BEEF-vdW run on In3AlAs4 (R-3m), lead at the indium position (Pb_In) (site 2 of 2), 1/12 substitution (remark: doubtful: it includes the strain energy of another functional's geometry) finished: substitution energy = 0.31 eV